With DD-PBE0 + transition-state theory with r2SCAN prefactors, we obtain for an O vacancy holding two H in amorphous InGaZnO4 (cooled at 3 K/ps) (mean over sites) (remark: a learned potential made the glass; not checked against measurements; in r2SCAN it would probably ionise first at some sites) a log10 of the lowest-barrier reaction rate (per second) from two H on metals to H2 at 100 °C in charge state 0 of -3.9 and a log10 of the lowest-barrier reaction rate (per second) from two H on metals to H2 at 250 °C in charge state 0 of 1.0.